Calculated properties

HSE06 hybrid DFT run on Nb2IrZn [P4/mmm] finished: average DOS within approximately ±0.2 eV of the Fermi level = 0.637 states/eV per atom, average electron speed at the Fermi level = 5.459 10⁵ m/s
AM05 run on BaZn2Sb [P4mm] finished: average DOS within approximately ±0.2 eV of the Fermi level = 0.528 states/eV per atom, average electron speed at the Fermi level = 4.141 10⁵ m/s, polarization-averaged intraband plasma energy = 3.120 eV, intraband plasma frequency ω_p (E ∥ ab) = 3.351 eV, ħω_p,c = 2.598 eV, direction-averaged ρλ = 23.41 10⁻¹⁶ Ω m²
r2SCAN meta-GGA run on MnP-type nickel monosilicide, (100)-plane biaxial strain: +2%, cell clamped out of plane (remark: doubtful) finished: average DOS within approximately ±0.2 eV of the Fermi level = 0.254 states/eV per atom
vdW-DF3-opt1 run on Cd₂Ag₃ [#71], uniaxial strain ε = -4.5% along [001] finished: average DOS within approximately ±0.2 eV of the Fermi level = 0.281 states/eV per atom
HSE06 hybrid DFT run on BaMgHg₂Al₂ [#164], using the BaMgAu₂Al₂ cell parameters finished: average DOS within approximately ±0.2 eV of the Fermi level = 0.358 states/eV per atom
HSE06 hybrid DFT run on TiCu₂Al [#216], using the TiCu₂Ga cell parameters finished: average DOS within approximately ±0.2 eV of the Fermi level = 0.443 states/eV per atom, average electron speed at the Fermi level = 4.613 10⁵ m/s
rVV10 run on HfPt₂Se₄Te₂ [#164], using the TiPt₂Se₄Te₂ cell parameters (remark: doubtful) finished: average DOS within approximately ±0.2 eV of the Fermi level = 0.266 states/eV per atom
HSE06 hybrid DFT run on B19 TiPt, uniaxial strain ε = +1.5% along [001] finished: average DOS within approximately ±0.2 eV of the Fermi level = 0.677 states/eV per atom, average electron speed at the Fermi level = 4.357 10⁵ m/s, energy relative to the unstrained structure = 2.993 meV atom⁻¹, σ (uniaxial, tension positive) = 4.062 GPa
r2SCAN meta-GGA run on Hf2ZrC2 [R-3m] finished: average DOS within approximately ±0.2 eV of the Fermi level = 0.472 states/eV per atom, polarization-averaged intraband plasma energy = 3.578 eV, intraband plasma frequency ω_p (E ∥ ab) = 3.817 eV, ħω_p,c = 3.044 eV, direction-averaged ρλ = 16.65 10⁻¹⁶ Ω m², product of resistivity and electron mean free path in the ab plane = 14.57 10⁻¹⁶ Ω m²
HSE06 hybrid DFT run on Ta₃Nb₃Pt₂ [#25] finished: average DOS within approximately ±0.2 eV of the Fermi level = 0.797 states/eV per atom
DFT-LDA run on hexagonal close-packed titanium, uniaxial strain ε = +1% along [112̄0] finished: average DOS within approximately ±0.2 eV of the Fermi level = 1.229 states/eV per atom, average electron speed at the Fermi level = 2.543 10⁵ m/s, energy relative to the unstrained structure = 0.560 meV atom⁻¹, σ (uniaxial, tension positive) = 0.803 GPa
DFT-LDA run on Ga₂Se₂Te [#166], using the Sb₂Se₂Te cell parameters finished: average DOS within approximately ±0.2 eV of the Fermi level = 0.560 states/eV per atom
r²SCAN+D3(BJ)-ATM run on Ta₂NbW₃ [#65] finished: average DOS within approximately ±0.2 eV of the Fermi level = 0.730 states/eV per atom
optB88-vdW run on niobium disulphide [#166] finished: average DOS within approximately ±0.2 eV of the Fermi level = 0.649 states/eV per atom, average electron speed at the Fermi level = 4.076 10⁵ m/s
PBEsol+D3(BJ) run on In₂NSb [#26] finished: average DOS within approximately ±0.2 eV of the Fermi level = 0.241 states/eV per atom
r²SCAN+SOC run on Cu2CdPbS2Se2 [C2], +3.6% shear strain between [010] and [100] finished: average DOS within approximately ±0.2 eV of the Fermi level = 0.217 states/eV per atom